Simulation summary

At the r²SCAN level, Ru diffusion along the Σ11 (113)[11̄0] symmetric tilt grain boundary in fcc Rh (remark: this method missed its lab check; not relaxed in its magnetic state) shows a segregation energy from its most stable site in bulk Rh (negative if bound) of -0.01 eV.